Computed values

Q: What does r2SCAN+rVV10 shifted to the HSE06 gap give for Sb(HF2)F4 (C2/m)?
A: The refractive index in the long-wavelength limit is 1.44, the ε_∞ is 2.06, the refractive index at 589 nm is 1.44, the double refraction at long wavelengths is 0.057, the Δn at 589 nm is 0.059 and the Abbe number (ν_d) is 83.

Q: What does r2SCAN+rVV10 shifted to the HSE06 gap give for BaV2O2F8 (P-1)?
A: The refractive index in the long-wavelength limit is 1.74, the ε_∞ is 3.04, the refractive index at 589 nm is 1.77, the double refraction at long wavelengths is 0.186, the Δn at 589 nm is 0.198 and the Abbe number (ν_d) is 36.

Q: What does r2SCAN shifted to the HSE06 gap give for LuBiO4 (C2/c)?
A: The refractive index in the long-wavelength limit is 2.31, the ε_∞ is 5.36, the refractive index at 589 nm is 2.57, the double refraction at long wavelengths is 0.147, the Δn at 589 nm is 0.238 and the threshold energy for direct absorption of 1 per micrometer is 2.15 eV.

Task: estimate the r2SCAN shifted to the HSE06 gap result for CsBa2Cr2H11 (I4/mmm).
Answer: refractive index in the long-wavelength limit 1.80, ε_∞ 3.25, refractive index at 589 nm 1.84, double refraction at long wavelengths 0.006, Δn at 589 nm 0.004 and Abbe number (ν_d) 27

Q: What does r2SCAN shifted to the HSE06 gap give for La10MgTi7O30 (P3)?
A: The refractive index in the long-wavelength limit is 2.22, the ε_∞ is 4.91, the refractive index at 589 nm is 2.28, the double refraction at long wavelengths is 0.107, the Δn at 589 nm is 0.116 and the Abbe number (ν_d) is 27.

Q: What does r2SCAN+U shifted to the HSE06 gap give for Mn2P4O13 (C222_1)?
A: The refractive index in the long-wavelength limit is 1.74, the ε_∞ is 3.02, the refractive index at 589 nm is 1.77, the double refraction at long wavelengths is 0.158, the Δn at 589 nm is 0.191 and the Abbe number (ν_d) is 25.

Task: estimate the r2SCAN shifted to the HSE06 gap result for ZnNi(CN)4 (P42/mcm).
Answer: refractive index in the long-wavelength limit 1.64, ε_∞ 2.68, refractive index at 589 nm 1.66, double refraction at long wavelengths 0.127, Δn at 589 nm 0.134 and Abbe number (ν_d) 35

Q: What does r2SCAN shifted to the HSE06 gap give for La(SeO3)2 (P2_1/c)?
A: The refractive index in the long-wavelength limit is 2.16, the ε_∞ is 4.67, the double refraction at long wavelengths is 0.472, the Δn at 589 nm is 1.674, the threshold energy for direct absorption of 1 per micrometer is 1.57 eV and the calculated energy difference ΔE (absorption onset minus band gap) is 0.04 eV.

Q: What does r2SCAN+rVV10 shifted to the HSE06 gap give for Mg3In2Cl8 (C2/m)?
A: The refractive index in the long-wavelength limit is 1.82, the ε_∞ is 3.30, the refractive index at 589 nm is 1.87, the double refraction at long wavelengths is 0.035, the Δn at 589 nm is 0.035 and the Abbe number (ν_d) is 23.

Task: estimate the r2SCAN shifted to the HSE06 gap + SOC result for CsZn2SbBr8 (R-3).
Answer: refractive index in the long-wavelength limit 2.08, ε_∞ 4.31, refractive index at 589 nm 2.19, double refraction at long wavelengths 0.011, Δn at 589 nm 0.015 and Abbe number (ν_d) 12

Task: estimate the r2SCAN shifted to the HSE06 gap result for Rb3Dy2HoO6 (C2/m).
Answer: refractive index in the long-wavelength limit 1.83, ε_∞ 3.35, refractive index at 589 nm 1.86, double refraction at long wavelengths 0.062, Δn at 589 nm 0.066 and Abbe number (ν_d) 42

Q: What does r2SCAN+rVV10 shifted to the HSE06 gap give for Bi2CuScSe5 (Cmc2_1)?
A: The refractive index in the long-wavelength limit is 3.40, the ε_∞ is 11.6, the refractive index at 589 nm is 4.30, the double refraction at long wavelengths is 0.078, the Δn at 589 nm is 0.171 and the threshold energy for direct absorption of 1 per micrometer is 1.60 eV.

Task: estimate the r2SCAN+U shifted to the HSE06 gap result for 6H-A phase of Ba3NiSb2O9.
Answer: refractive index in the long-wavelength limit 1.95, ε_∞ 3.82, refractive index at 589 nm 1.99, double refraction at long wavelengths 0.009, Δn at 589 nm 0.009 and Abbe number (ν_d) 38

Q: What does r2SCAN shifted to the HSE06 gap give for KNi2S3 (R-3m)?
A: The refractive index in the long-wavelength limit is 3.01, the ε_∞ is 9.04, the refractive index at 589 nm is 2.95, the double refraction at long wavelengths is 0.906, the Δn at 589 nm is 0.707 and the threshold energy for direct absorption of 1 per micrometer is 1.51 eV.

Task: estimate the r2SCAN shifted to the HSE06 gap result for RbC4O2N2H3S (C2/m).
Answer: refractive index in the long-wavelength limit 1.80, ε_∞ 3.24, refractive index at 589 nm 1.86, double refraction at long wavelengths 0.400, Δn at 589 nm 0.465 and Abbe number (ν_d) 19

Task: estimate the r2SCAN+rVV10 shifted to the HSE06 gap result for Rb2KBi (P6_3/mmc).
Answer: refractive index in the long-wavelength limit 2.79, ε_∞ 7.77, refractive index at 589 nm 2.49, double refraction at long wavelengths 0.188, Δn at 589 nm 0.142 and threshold energy for direct absorption of 1 per micrometer 0.63 eV

Task: estimate the r2SCAN shifted to the HSE06 gap result for Li2AgBrCl2 (Cmc2_1).
Answer: refractive index in the long-wavelength limit 1.72, ε_∞ 2.95, refractive index at 589 nm 1.75, double refraction at long wavelengths 0.018, Δn at 589 nm 0.023 and Abbe number (ν_d) 36

Q: What does r2SCAN+rVV10 shifted to the HSE06 gap give for CsRbAu2Se2 (Amm2)?
A: The refractive index in the long-wavelength limit is 2.21, the ε_∞ is 4.87, the refractive index at 589 nm is 2.34, the double refraction at long wavelengths is 0.378, the Δn at 589 nm is 0.459 and the Abbe number (ν_d) is 12.

Task: estimate the r2SCAN shifted to the HSE06 gap result for BaSm2PtO5 (P4/mbm).
Answer: refractive index in the long-wavelength limit 2.21, ε_∞ 4.89, refractive index at 589 nm 2.28, double refraction at long wavelengths 0.040, Δn at 589 nm 0.049 and Abbe number (ν_d) 26

Q: What does r2SCAN+U+rVV10 shifted to the HSE06 gap give for (NH4)2Co(H2P2O7)2·2H2O (P-1)?
A: The refractive index in the long-wavelength limit is 1.55, the ε_∞ is 2.40, the refractive index at 589 nm is 1.56, the double refraction at long wavelengths is 0.044, the Δn at 589 nm is 0.045 and the Abbe number (ν_d) is 80.

Q: What does r2SCAN+rVV10 shifted to the HSE06 gap give for C8H8O3 (P-1)?
A: The refractive index in the long-wavelength limit is 1.79, the ε_∞ is 3.20, the refractive index at 589 nm is 1.85, the double refraction at long wavelengths is 0.489, the Δn at 589 nm is 0.568 and the Abbe number (ν_d) is 17.

Q: What does r2SCAN+rVV10 shifted to the HSE06 gap give for CsYCuBr5 (C2/c)?
A: The refractive index in the long-wavelength limit is 1.83, the ε_∞ is 3.34, the refractive index at 589 nm is 1.88, the double refraction at long wavelengths is 0.045, the Δn at 589 nm is 0.057 and the Abbe number (ν_d) is 22.

Q: What does r2SCAN+rVV10 shifted to the HSE06 gap give for C4H8MgN2O8S (P-1)?
A: The refractive index in the long-wavelength limit is 1.66, the ε_∞ is 2.76, the refractive index at 589 nm is 1.69, the double refraction at long wavelengths is 0.240, the Δn at 589 nm is 0.275 and the Abbe number (ν_d) is 28.

Q: What does r2SCAN+rVV10 shifted to the HSE06 gap give for ZrBr2Cl6 (C2/c)?
A: The refractive index in the long-wavelength limit is 1.98, the ε_∞ is 3.92, the refractive index at 589 nm is 2.06, the double refraction at long wavelengths is 0.362, the Δn at 589 nm is 0.430 and the Abbe number (ν_d) is 16.

Task: estimate the r2SCAN+U shifted to the HSE06 gap result for Mg30MnSnO32 (P4/mmm).
Answer: refractive index in the long-wavelength limit 1.81, ε_∞ 3.26, refractive index at 589 nm 1.86, double refraction at long wavelengths 0.025, Δn at 589 nm 0.036 and Abbe number (ν_d) 16

Q: What does r2SCAN shifted to the HSE06 gap give for Cs2RbKF4 (P2/m)?
A: The refractive index in the long-wavelength limit is 1.48, the ε_∞ is 2.19, the refractive index at 589 nm is 1.49, the double refraction at long wavelengths is 0.004, the Δn at 589 nm is 0.004 and the Abbe number (ν_d) is 81.

Task: estimate the r2SCAN+U+rVV10 shifted to the HSE06 gap result for K2TlWBr8 (P-1).
Answer: refractive index in the long-wavelength limit 2.35, ε_∞ 5.54, refractive index at 589 nm 2.06, double refraction at long wavelengths 0.472, Δn at 589 nm 0.452 and threshold energy for direct absorption of 1 per micrometer 0.78 eV

Task: estimate the r2SCAN+rVV10 shifted to the HSE06 gap result for CsPbCuS2 (P2/c).
Answer: refractive index in the long-wavelength limit 2.45, ε_∞ 6.01, refractive index at 589 nm 2.75, double refraction at long wavelengths 0.293, Δn at 589 nm 0.493 and threshold energy for direct absorption of 1 per micrometer 2.44 eV

Task: estimate the r2SCAN+rVV10 shifted to the HSE06 gap result for LaY3Te6 (P21/m).
Answer: refractive index in the long-wavelength limit 3.01, ε_∞ 9.04, refractive index at 589 nm 3.47, double refraction at long wavelengths 0.031, Δn at 589 nm 0.052 and threshold energy for direct absorption of 1 per micrometer 1.45 eV

Q: What does r2SCAN+rVV10 shifted to the HSE06 gap give for K2CeCl8 (C2/m)?
A: The refractive index in the long-wavelength limit is 1.72, the ε_∞ is 2.95, the refractive index at 589 nm is 1.78, the double refraction at long wavelengths is 0.234, the Δn at 589 nm is 0.270 and the Abbe number (ν_d) is 14.

Q: What does r2SCAN+rVV10 shifted to the HSE06 gap give for Na2SrMgBi2 (Pmc2_1)?
A: The refractive index in the long-wavelength limit is 3.34, the ε_∞ is 11.2, the refractive index at 589 nm is 4.15, the double refraction at long wavelengths is 0.111, the Δn at 589 nm is 0.201 and the threshold energy for direct absorption of 1 per micrometer is 0.70 eV.

Task: estimate the r2SCAN shifted to the HSE06 gap + SOC result for LaBiCu2O2Se2 (P4mm).
Answer: refractive index in the long-wavelength limit 3.22, ε_∞ 10.4, refractive index at 589 nm 3.46, double refraction at long wavelengths 0.247, Δn at 589 nm 0.272 and threshold energy for direct absorption of 1 per micrometer 0.84 eV